Calculated properties

Compound & Space group & System & Theory & Remark & Quadrupole coupling eQVzz/h of ²⁷Al [MHz] \\
\hline
α-Al2O3 & R-3c & interstitial N, charge +1, spin 1, about C1 symmetry, nucleus: Al with 5 O at 1.78 to 2.00 Å and 1 N at 1.90 Å, 1.9 Å from the atom with the most spin & PBEsol on HSE06 geometries & a lower, rearranged state exists; the ground state is unsure; the sign means little, as η is near 1 & -6.89 \\